Calculated properties

oxygen interstitial close to the amorphous HfO2/amorphous In2O3 interface, 6.9 Å from interface 1 in a-In2O3, bonded to 2 O for q = +2 and to 4 In for q = -2 by HISS (remark: one site in one model; the glass itself may hold the carrier; its depth differs with its charge; the same calculation in HSE06 missed its lab check) -> 0/-2 CTL referenced to the VBM of amorphous In2O3 2.44 eV